DFT results

Formula; System; Theory; Remark; Result
Ru-site Mo at the coincidence interface of RuAl(110) on O-terminated α-quartz SiO2(0001); substituting on the most compressed Ru site, one solute atom per 1.26 nm², matched at 10:6 surface cells, rotated by 0°, SiO2 strained by 1.1% and -1%; DFT-r2SCAN; "not checked against measurements; an idealized interface, with no sites tried inside the SiO2; the partner has distorted; may not be fully relaxed; the host has moments that may be an artifact; the interface was relaxed in a higher electronic state"; segregation energy from a substitutional site in bulk RuAl (negative if bound) -0.24 eV
amorphous Ga-Zn oxide (Ga:Zn = 2:1); "O atom (bonded to 3 Ga; 3.12 Å from the defect) at an O vacancy with one H 2.8 Å away (charge -1; as H on metal; the missing O was bonded to 2 Ga and 1 Zn; the metals nearest to the vacant site are Ga at 1.5 Å, Ga at 1.5 Å, Zn at 2.6 Å, Ga at 3.5 Å and Zn at 3.5 Å)"; LAK on r2SCAN geometries; "such values missed their lab check; a learned potential made the glass; metals trap two of the electrons"; quadrupole coupling C_Q of ¹⁷O 5.68 MHz